compound & symmetry & system & method & remark & result \\
\hline
InAl$_{3}$P$_{3}$Sb & R3m, no. 160 & (11-20)-oriented surface, 6.1 Å film & GGA-PBEsol & doubtful: the gap is so narrow that the bands may be crossed or inverted & calculated band gap 0.11 eV \\
TiAuZn$_{2}$ & F-43m, no. 216 & (110)-oriented surface, 8.8 Å film & rev-vdW-DF2 & - & WF 4.77 eV \\